At the r²SCAN on HSE06 geometries level, the Cr_Si defect in 4H-SiC [P63mc, No. 186] (4H, Si(k) site, q = -1, S = 3/2, approx. Cs symmetry) shows a sum of C atomic spin populations of 0.03 electrons, a sum of Cr atomic spin populations of 2.71 electrons and a sum of Si atomic spin populations of 0.27 electrons.
According to DD-PBE0 on HSE06 geometries, the Sb_Zn defect in ZnO (charge +2, spin 1/2, about C3v symmetry, nucleus: Zn with 4 O at 1.93 to 2.08 Å, 3.35 Å from the atom with the most spin, mean of 6 alike) (remark: this charge is never the stable one) has a zinc-67 nuclear quadrupole coupling constant (NQCC) of 22.2 MHz and a Voronoi spin population of the atom of 0.005 electrons.
At the RPA@PBEsol//r²SCAN+rVV10 level, the reaction O(surface) + 2 HCl(g) → 2 Cl(surface) + H2O(g) on initially bare bixbyite In2O3(111), after replacing 3.4 O per nm² by 2 Cl each (1.78 nm² cell) (remark: not checked against measurements; a rebuilt layer, which a real surface needn't reach) shows an average reaction energy from zero to this coverage of -2.05 eV.
According to DFT-LDA, polar orthorhombic (Pca21) ZrO2 with Bi on 6.25% of the cation sites and compensating vacancies on 1.56% of the O sites (stress-free, one quasi-random Zr30Bi2O63 cell) (remark: not checked against measurements) has a unit-cell dimension a of 5.243 Å, a b of 5.032 Å and a lattice constant c of 5.064 Å.
According to r2SCAN meta-GGA, molecular O2 at an interstitial site in a-In-Zn-O (In:Zn atomic ratio 5:1) (charge 0, as a triplet O2 molecule, with O bonded to no metal, and O bonded to In at 2.46 Å) (remark: a learned potential made the glass) has a distance between the two bonded oxygen atoms of 1.217 Å, a highest harmonic frequency from a partial Hessian of the defect atoms only of 1482 cm⁻¹ and a mean Bader atomic charge QB of the specified O atoms of -0.07 e.
According to optB88-vdW//rev-vdW-DF2, PH adsorbed on the Si-terminated NiSi2(111) surface (remark: the same calculation in rev-vdW-DF2 missed its lab check) has a ΔE_form (ref. PH3(g) and H2(g)) of -0.60 eV.
At the r²SCAN-D4//ωB97X-D3(BJ) level, the gas-phase dissociative ionization e⁻ + CuCp(py) → Cu(py) + Cp⁺ + 2 e⁻ (py: pyridine) (remark: not checked against measurements) shows a thermodynamic threshold (T = 0 K) of 11.51 eV.
At the PBE0-D3(BJ) level, the gas-phase reaction HfEt(OMe)3 → Hf(OMe)3 + Et shows a Hf-L bond length in the reactant (L = leaving ligand, bound through C) of 2.224 Å, a total Mayer-Wiberg bond order to the leaving ligand of 0.82, a k_rel (relaxed force constant) of the bond undergoing dissociation of 186 N/m, a total Bader charge of the departing ligand in the reactant complex of -0.56 e and an electronic bond dissociation energy without fragment relaxation of 343 kJ mol⁻¹.